Formula; Symmetry; System; Theory; Remark; Result
Si2Cl6* → SiCl2SiCl3* + Cl* on the Si-terminated NbSi2(10-12) surface; -; -; optB88-vdW//rev-vdW-DF2; the same calculation in rev-vdW-DF2 missed its lab check; "intrinsic activation energy of the surface step, from the adsorbed reactant 0.33 eV; transition-state energy relative to the gas-phase reactant -0.34 eV"
reaction O2* → 2 O* on Ru(0001) precovered with 1.3 dmbd per nm²; -; 1.59 nm² cell, dmbd: 2,3-dimethylbutadiene; harmonic transition-state theory on optB88-vdW//rev-vdW-DF2; "the same calculation in rev-vdW-DF2 missed its lab check on clean surfaces' barriers; any barrier to entering the layer is left out"; log₁₀ of the reaction probability per gas-surface collision at 300 °C, without blocking by the layer 0.0
amorphous InGaZnO4 (cooled at 270 K/ps); -; "Zn atom (bonded to 4 O; 4.00 Å from the defect) at an O vacancy holding one H (charge -1; as H on metal; the missing O was bonded to 1 In, 1 Ga and 2 Zn; nearest metals Ga at 1.9 Å, Zn at 2.4 Å, Zn at 2.5 Å, In at 2.9 Å and Ga at 3.4 Å)"; r2SCAN meta-GGA; "not checked against measurements; a learned potential made the glass; it may ionize in a larger cell; metals trap two of the electrons, and in HSE06 such forms are almost never as stable as charge +1; without the cell's charged background, about 0.2 eV higher per unit of positive charge; with the core hole its sign may differ"; "Zn 1s XPS binding energy shift (initial-state approximation) referenced to the mean of all Zn sites in the defect-free film -0.14 eV; Zn 1s binding energy shift in the initial-state approximation, relative to the same atom without the defect 0.07 eV"
amorphous 1:3:2 indium-gallium-zinc oxide; -; "O vacancy (charge +1; the missing O was bonded to 2 Ga and 1 Zn; nearest metals Ga at 1.9 Å, Ga at 1.9 Å, Zn at 2.8 Å, Ga at 3.2 Å and Ga at 3.3 Å)"; r2SCAN meta-GGA; "not checked against measurements; a learned potential made the glass; this form is never the stable one in HSE06"; "standard deviation of the complete electron paramagnetic resonance line shape from hyperfine coupling to indium, gallium and hydrogen nuclei 47.4 mT; standard deviation of the full EPR spectrum due to In, Ga and H hyperfine splittings excluding the largest-contributing nucleus 24.1 mT; fractional spin participation ratio in a supercell of approximately 170 atoms 0.046"
SiI4/anatase-TiO2(101), clean surface; -; coverage 0.86 per nm², reacted: split into SiI3 (on O and Ti) and I (on Ti), 1 I-Si bond opened; rev-vdW-DF2//r2SCAN+rVV10; "not checked against measurements; other products may be lower"; reactive adsorption energy relative to the gas-phase molecule (negative = exothermic) -1.53 eV
single titanium adatom on suspended monolayer TaS2 (1H polytype) without defects; -; at the relaxed adatom position; rev-vdW-DF2; the same calculation in r2SCAN+rVV10 missed its lab check; d_⊥ from the sheet mid-plane 2.26 Å
gas-phase dissociation AsHMe → AsH + CH3; -; -; CCSD(T)//ωB97X-D3(BJ); not checked against measurements; ΔE_diss(0 K) 2.43 eV
NiSi; Pnma; In diffusing by the vacancy mechanism, replacing silicon, paired with a silicon vacancy, b the shortest and c the longest axis; r2SCAN meta-GGA; "not checked against measurements; an upper bound; activation energies built on it missed their lab check"; "activation energy for migration in the [010] direction 1.50 eV; upper bound on the 3D migration barrier 1.75 eV; maximum saddle-point energy of the dopant-moving jumps, with the lowest dopant–vacancy pair as zero 0.43 eV"
H_i in a-In-Ga-Zn-O (In:Ga:Zn = 1:1:4); -; number of atoms: 156, sample index: 6, Fermi level: CBM, reference: ½H2; HSE06 (relaxed in HSE06); "a learned potential made the glass; the activation energy is too high, to judge by measurements"; ΔE_f(min) + ΔE_m(long-range) for charge state +1 0.29 eV
zinc-blende BP; -; Ni dopant on a B site (NiB); HSE06 hybrid DFT; this method missed its lab check on levels; emission FWHM at 300 K for hole capture in charge state -1 0.24 eV
H interstitial near where Al2O3 meets the (0001) face of GaN; -; depth 3.7 Å in amorphous Al2O3 from interface 1 (Ga-polar (0001) GaN/a-Al2O3), q = +1: bonded to 1 O, q = -1: bonded to 2 Al; HSE06 hybrid DFT; "one site in one model; its depth differs with its charge; this method missed its lab check"; "energy of the +1/-1 transition level relative to the valence-band edge of GaN 2.78 eV; energy from the +1/-1 defect transition level up to the GaN CBM 0.43 eV; trap energy E_T − E_V for the +1/-1 transition, with respect to the a-Al2O3 valence band 3.60 eV; conduction band minimum of amorphous Al2O3 minus the (+1/-1) charge transition level 1.84 eV"
wurtzite AlN (0001) film sandwiched between short-circuited NiO2-terminated LaNiO3(001) electrodes; -; 8 cation planes thick, cubic perovskite LaNiO3 strained to fit the film, single domain; r2SCAN+rVV10; not checked against measurements; avg. out-of-plane polar cation–anion offset (bulk) 0.59 Å